At the r²SCAN-D4/SMD//B3LYP-D4 level, the reaction of the F⁻ ion with SiH(SiH3)2-H (a cluster model of Si) in water that breaks the Si-H bond (plus 4 explicit H2O, etchant conc. 1 M, proceeding associatively) (remark: this method missed its lab check) shows a Gibbs energy of the reactant complex relative to the separated reactants (25 °C) of 28.7 kJ/mol, a Gibbs energy of the first transition state relative to the separated reactants (Si-F forms, 25 °C) of 68.8 kJ/mol, a Gibbs energy of the intermediate relative to the separated reactants (adduct, 25 °C) of 52.9 kJ/mol, a Gibbs energy of the second transition state relative to the separated reactants (Si-H breaks and H transfer, 25 °C) of 95.8 kJ/mol and a Gibbs energy of the product complex relative to the separated reactants (25 °C) of -2.8 kJ/mol.
According to ωB97M-V/SMD//B3LYP-D4 with no outer waters, [Ru(NH3)2(H2O)4]³⁺ dissolved in water (octahedral, S = 1/2) has an intrinsic atomic orbital charge on Ru of 1.37 e, a mean intrinsic atomic orbital charge per ammonia ligand of 0.35 e, a mean intrinsic atomic orbital charge per water ligand of 0.23 e, an intrinsic atomic orbital charge on the most positive H of 0.458 e and a spin population on Ru of 0.96.
According to rev-vdW-DF2, CH2CHCHCH2/C54-TiSi2(111) (Si-terminated) has a zero-point energy change on adsorption of 0.04 eV, a net Bader charge on the adsorbate of -1.21 e, a work function change on adsorption (one adsorbate per 1.36 nm²) of -0.37 eV and a highest harmonic wavenumber of the adsorbate of 3039 cm-1.
At the LAK level, TiIrSi in Pnma (r2SCAN-relaxed structure, b < a < c) shows a mean Fermi velocity of 2.29 ×10⁵ m/s.
At the LAK on r²SCAN geometries level, a Ga atom (bonded to 5 O; 3.88 Å from the defect) at interstitial H (charge -1; as H on metal; nearest metals Ga at 1.5 Å, In at 3.0 Å, Ga at 3.2 Å, Ga at 3.4 Å and Ga at 3.5 Å) in underdense amorphous InGaZnO4 of density 4.75 g/cm³ (remark: such values missed their lab check; a learned potential made the glass; usually not the lowest form at this charge) shows a quadrupole coupling C_Q of ⁷¹Ga of -18.7 MHz.
At the r²SCAN+rVV10 level, one CH4 molecule in amorphous SiBCN with 8% H (modelled as Si28B24N54C8H10) (at one cell's bottleneck, in a ring of 8 Si, 3 B and 11 N atoms, centred 1.61 Å from the nearest atom of the undisturbed glass, closest contact H to H 1.89 Å, at the transition state) (remark: the glass is a bond-switching model; for the intact gas, which may also react with the glass) shows a harmonic wavenumber of the guest with the glass held still (highest mode) of 3270 cm-1, a harmonic wavenumber of the guest with the glass held still (2nd highest mode) of 3220 cm-1, a harmonic wavenumber of the guest with the glass held still (3rd highest mode) of 3170 cm-1, a harmonic wavenumber of the guest with the glass held still (4th highest mode) of 3030 cm-1, a harmonic wavenumber of the guest with the glass held still (5th highest mode) of 1590 cm-1 and a harmonic wavenumber of the guest with the glass held still (6th highest mode) of 1550 cm-1.
At the r²SCAN+rVV10 level, (2,4-dimethylpentadienyl)(ethylcyclopentadienyl)ruthenium adsorbed on Si(100)-(2×1), with one OH and one H on each dimer, and every OH on the same side of the row (adsorbed as the whole molecule, 0.85 per square nanometre) shows a deformation energy of the surface of 0.15 eV, a deformation energy of the adsorbate of 0.05 eV, an interaction energy of the deformed adsorbate and surface of -1.07 eV and a nonlocal dispersion term of the adsorption energy of -0.56 eV.
According to TASK on r²SCAN geometries, the F-43m GaAs host with silicon incorporated at 1.56% of the gallium lattice positions (3.4×10²⁰ cm⁻³) (neutral dopants arranged periodically, fixed undoped r2SCAN cell, without spin-orbit interaction) (remark: the same calculation in HSE06 missed its lab check; the sampled k-points may miss some valleys) has a rise of the absorption edge (undoped host with as many electrons in jellium) of 0.584 eV, an optical effective mass (undoped host with as many electrons in jellium) of 0.188 m_e and a unscreened plasma energy (undoped host with as many electrons in jellium) of 1.59 eV.
At the RPBE level, Sb on Al's site in Al in Fm-3m (remark: the same calculation in PBEsol missed its lab check) shows an isotropic principal value of the elastic dipole (positive if it expands the crystal) of 6.4 eV.
At the PBEsol on rescaled r²SCAN geometries level, diffusion of interstitial H in ruthenium aluminide in Pm-3m (remark: not checked against measurements) shows a migration barrier for diffusion in three dimensions (without zero-point energy) of 0.18 eV and a migration barrier for diffusion in three dimensions (with zero-point energy from r2SCAN) of 0.12 eV.
According to HSE06 ΔSCF on r²SCAN+rVV10 geometries, an N atom (in C2H8NOSi; bonded to 2 C and Si) of the adsorbed product of the step O-SiH(NMe2)2* + H2O → O-SiH(NMe2)(OH)* + HNMe2 (earlier: SiH(NMe2)3 binds at O-H and loses NMe2 as HNMe2) on α-cristobalite SiO2(101) with 4.9 single silanols per nm² (coverage 0.61 per nm²) (remark: its lab check passed, but had no case like this; the product may have lower forms) has a core-level N 1s binding energy (from the vacuum level of the adsorbate-free surface, calibrated to one measured line) of 404.26 eV.
According to transition-state theory on RPBE with r²SCAN+rVV10's prefactor, a single adatom of Rh at a step of type A (square microfacet) on Ir(111) (remark: the same calculation in r2SCAN+rVV10 missed its lab check on barriers) has a rate per path of hopping on the terrace (25 °C) of 8.4e+08 s⁻¹, a rate per path of hopping on the terrace (100 °C) of 4.3e+09 s⁻¹, a rate per path of hopping on the terrace (250 °C) of 2.7e+10 s⁻¹ and a rate per path of hopping on the terrace (400 °C) of 7.6e+10 s⁻¹.